First-principles data

## Si: the Si(001) surface with 1 B, 2 Cl and 3 Si added, structure eb8de4
PBEsol results
net change in energy since the start: -2.54 eV